Calculated properties

Ge3Si5 (P3m1), -1.5% (0001) biaxial strain by Tersoff (force field) -> volume 20.5 Å³ per atom